Computed values

formula & symmetry & measured & theory & calculated E$_{gap}$ [eV] \\
\hline
InHgTeCl$_{3}$ & P2$_{1}$/m & - & optB86b-vdW & 2.11 \\
ReGaCs$_{2}$O$_{6}$ & P$\bar{1}$ & - & HSE06 & 4.00 \\
Tl2Hg3SeS3 & Cc & - & r²SCAN+rVV10 & 1.66 \\
Tl3BiF6 & R3 & - & HSE06 & 4.60 \\
PdBeS$_{2}$ & P$\bar{4}$m2 & - & HSE06 & 1.43 \\
Mo$_{3}$WNa$_{4}$O$_{14}$ & Cmc2$_{1}$ & - & r²SCAN+rVV10 & 3.52 \\
BeNbB & I4$_{1}$md & - & r2SCAN & 0.00 \\
ReIrAs$_{2}$Te$_{2}$ & P2$_{1}$ & - & r²SCAN+rVV10 & 0.48 \\
beta-TeI & - & band gap = 0.78 eV (β, single crystal, thermal gap from conductivity, electrical conductivity vs temperature) & optB86b-vdW & 0.60 \\
CuLi$_{3}$Cl$_{4}$ & I4/mcm & - & r²SCAN+rVV10 & 1.32 \\
Bi3TeS2 & P-3m1 & - & r²SCAN+rVV10 & 0.00 \\
Mo$_{2}$AlKO$_{8}$ & R$\bar{3}$ & - & HSE06 & 5.53 \\
Al$_{2}$CuSbSe$_{2}$ & Cmc2$_{1}$ & - & HSE06 & 1.25 \\
PtBaPH & P2$_{1}$3 & - & HSE06 & 1.21 \\
AlOs$_{2}$Si$_{2}$ & P$\bar{3}$m1 & - & r²SCAN+rVV10 & 0.00 \\
Cs2AuF & Cmcm & - & G0W0 with spin-orbit coupling & 3.92 \\